{"compound": "B at the Σ19 (116)[1-10] symmetric tilt grain boundary in bcc W", "system": "one solute atom per 0.62 nm²", "method": "r²SCAN", "remark": "not checked against measurements", "FS segregation energy with the solute in its most stable site on either fracture surface, interstitial site in bulk W as zero (negative = bound) [eV]": -3.98}